Simulation summary

We ran hybrid DFT (HSE06) on Co3Al2Ge2 (Immm) (on the lattice of Co3Ga2Ge2) and found that its average DOS within approximately ±0.2 eV of the Fermi level is 0.274 states/eV per atom.

When YScV2O8 (I-4) (+0.75% biaxial strain in the (001) plane) is calculated with MS-PBEl, the energy difference ΔE with respect to the unstrained lattice is 0.885 meV atom⁻¹ and the average of the two in-plane principal stresses (tension taken as positive) is 2.000 GPa.